Simulation summary

* hydroxylated monoclinic HfO2(001), with 7.6 bridging OH per nm², then modified (added HF: 5.7 per nm²), recoil ejection of HfF from the surface, kick along the outward normal to the group HfF as a whole, which has 5 Hf-O and 1 Hf-F bonds to the surface and whose Hf lies 1.93 Å below the highest atom, 1.06 nm² cell at 0 K, one trajectory after a recoil of 13.02 eV, the departing fragment being the kicked atoms with any ligands that hung on them, less any that have broken away: r2SCAN molecular dynamics (remark: may be off, as the trajectory didn't conserve energy well) normal-component kinetic energy of the leaving fragment at 14.8 fs 11.10 eV, normal-component kinetic energy of the leaving fragment at 31.3 fs 8.41 eV, normal-component kinetic energy of the leaving fragment at 50.8 fs 5.97 eV, normal-component kinetic energy of the leaving fragment at 73.3 fs 3.79 eV, normal-component kinetic energy of the leaving fragment at 103.3 fs 1.87 eV, normal-component kinetic energy of the leaving fragment at 148.3 fs 0.98 eV
* (101)-oriented alpha-cristobalite SiO₂ with 4.9 Q3 Si-OH surface sites per nm², band of the O-H stretch of hydrogen-bonded OH bonded to Si (one mode per cell) at the reacting site after the step O-SiMe3* + HfCl4 → O-HfCl3* + SiMe3Cl (earlier: SiMe3(NMe2) binds at O-H and loses NMe2 as HNMe2), 1.6 nm² cell: GGA-PBEsol (remark: such values missed their lab check in r2SCAN+rVV10; the product may have lower forms) harmonic wavenumber 3442 cm^-1